First-principles data

1. cubic Cu4ScSn [F-43m, No. 216]: r2SCAN meta-GGA lattice parameter a 7.042 Å, ρ_calc 7.948 g/cm^3, average nearest-neighbor distance ⟨d_NN⟩ 2.626 Å, average bond length from Cu to its 6 closest atoms 2.490 Å
2. monoclinic AsBiGa4In2P3Sb [C2, No. 5]: r2SCAN meta-GGA density of states N(E) averaged over approximately E_F ± 0.4 eV 0.053 states/eV per atom, maximum zone-centre vibrational frequency of the computational cell 328.5 1/cm, mixing energy relative to In2Ga4AsP3Sb2 and In2Ga4AsP3Bi2 in the C2 structure 1.861 meV/atom
3. monoclinic Bi2Ge2Se5Te [Cm, No. 8]: r2SCAN+D3(BJ) volume 29.1 Å³ per atom
4. hexagonal Hf2S [P6_3/mmc, No. 194], +1.5% (0001) biaxial strain, out-of-plane dimension fixed: MACE-MPA-0 (machine-learned potential) total energy per atom referenced to zero strain 9.773 meV/atom, average in-plane stress (tensile positive) 5.129 GPa
5. SrCa2Cu [P4mm], on the lattice of SrCa2Au: GGA-PBEsol calculated band gap 0.00 eV
6. BeZnCd4S6 [Cm]: GW (G0W0@r2SCAN) calculated min. direct gap 2.922 eV
7. AlB4As5 [R3m]: r2SCAN meta-GGA ρ_calc 4.803 g/cm^3, average nearest-neighbor distance ⟨d_NN⟩ 2.101 Å, lattice parameter a 3.494 Å, unit-cell parameter c 43.65 Å, avg. 1NN shell distance (As site) 2.142 Å
8. B19 IrW, -1.5% biaxial strain parallel to (100): GGA-PBEsol density of states N(E) averaged over approximately E_F ± 0.2 eV 0.585 states/eV per atom, average v_F 6.135 10⁵ m/s, total energy per atom referenced to zero strain 15.66 meV/atom, average in-plane stress (tensile positive) -12.07 GPa
9. wolframite-type InO4V, -1.5% biaxial strain parallel to (001): r2SCAN meta-GGA low-frequency dielectric constant 31.9
10. trigonal N4NbTiZr2 [P3m1, No. 156]: DFT-LDA enthalpy of formation -1.94 eV/atom
11. monoclinic AlAsGa2P2 [Cm, No. 8]: DFT-LDA (remark: doubtful) average electron effective mass 0.35 m0
12. orthorhombic Hf2O6PbSr [Imm2, No. 44]: r2SCAN meta-GGA hole eff. mass (directional harmonic avg.) 1.853 m0
13. tetragonal Ge2NbSc2Ta [P-4m2, No. 115]: PET-MAD-S 1.6 (machine-learned potential) (remark: without LO-TO splitting) highest-frequency Γ mode without LO–TO splitting 229 1/cm
14. monoclinic AgO6Sb3 [P2/m, No. 10]: HSE06 hybrid DFT enthalpy of formation -0.89 eV/atom
15. Zn2SSe [P3m1], at 4 GPa: r2SCAN meta-GGA (V − V_0)/V_0 -4.876 %
16. MgV2O6 [C2/m], -3.6% uniaxial strain along [100], other dimensions held: GGA-PBEsol directionally averaged long-wavelength refractive index 2.054